Simulation summary

We ran r2SCAN on HSE06 geometries on a N-on-Ga antisite defect (N_Ga) in hexagonal gallium nitride (charge -2, spin 1, about C1 symmetry, nucleus: Ga with 4 N at 1.91 to 1.93 Å, 1.91 Å from the atom with the most spin) (remark: the state is in doubt; the ground state is unsure) and found that its quadrupole coupling eQVzz/h of ⁶⁹Ga is 25.7 MHz and its net spin on the atom (in its Voronoi cell) is 0.054 electrons.